DFT results

[r2SCAN+rVV10] bare Ru(0001), HfCl4 adsorbed on a full inhibitor layer of 1,3-dimethylimidazol-2-ylidene (bound by IMe → C5H7N2* + ½ H2; 3.8 per nm²), 1.57 nm² cell (remark: not checked against measurements): molecular adsorption energy, E(surface + molecule) − E(surface) − E(molecule) = -0.51 eV
[optB88-vdW//r2SCAN+rVV10] NH2/NH-terminated amorphous Si3N4 (4.3 NH2/nm², 4.3 NH/nm²), tricarbonyl(trimethylenemethane)ruthenium adsorbed on a full inhibitor layer of methanesulfonic acid (bound by MeSO3H + NH2* → CH3SO3* + NH3; 3.4 per nm²), in-plane cell area 1.16 nm² (remark: not checked against measurements; one patch of a glass that a learned potential made; the slab has a lower form): molecular adsorption energy, E(surface + molecule) − E(surface) − E(molecule) = -0.81 eV
[optB88-vdW//r2SCAN+rVV10] amorphous SiO2 with 4.1 OH per nm², MoCl5 adsorbed on a full inhibitor layer of (3-aminopropyl)triethoxysilane (bound by APTES + H* → SiC7H18NO2* + C2H6O; 1.4 per nm²), less one molecule per cell,, 1.45 nm² cell (remark: not checked against measurements; one patch of a glass that a learned potential made; the slab has a lower form): molecular adsorption energy, E(surface + molecule) − E(surface) − E(molecule) = -1.52 eV
[r2SCAN+rVV10] bare W(110), (cyclopentadienyl)tris(dimethylamido)hafnium adsorbed on a full inhibitor layer of HCOOH (bound by HCOOH → CHO2* + ½ H2; 7.4 per nm²), 1.48 nm² cell (remark: not checked against measurements): molecular adsorption energy, E(surface + molecule) − E(surface) − E(molecule) = -0.93 eV
[rev-vdW-DF2//r2SCAN+rVV10] amorphous Al2O3 with 7.2 OH per nm², butylsilane adsorbed, 1.11 nm² cell (remark: not checked against measurements; includes a surface proton's move; one patch of a glass that a learned potential made; the slab has a lower form): molecular adsorption energy, E(surface + molecule) − E(surface) − E(molecule) = -0.66 eV
[rev-vdW-DF2//r2SCAN+rVV10] TiN(111), with a full layer of NH in the places of the next N, butanethiol adsorbed, 0.93 nm² cell (remark: not checked against measurements): molecular adsorption energy, E(surface + molecule) − E(surface) − E(molecule) = -0.52 eV
[ωB97M-V//r2SCAN+rVV10] amorphous HfO2 with 6.7 OH per nm², HfCl4 adsorbed on a full inhibitor layer of 2,2,6,6-tetramethyl-3,5-heptanedione (enol) (bound by Hthd + OH* → C11H19O2* + H2O; 1.7 per nm²), 1.19 nm² cell (remark: not checked against measurements; one patch of a glass that a learned potential made): molecular adsorption energy, E(surface + molecule) − E(surface) − E(molecule) = -0.54 eV
[optB88-vdW//r2SCAN+rVV10] clean Mo(110) surface, tricarbonyl(cycloheptatriene)molybdenum adsorbed on a full inhibitor layer of butanethiol (bound by BuSH → C4H9S* + ½ H2; 5.9 per nm²), less one molecule per cell,, in-plane cell area 1.54 nm² (remark: not checked against measurements): molecular adsorption energy, E(surface + molecule) − E(surface) − E(molecule) = -0.91 eV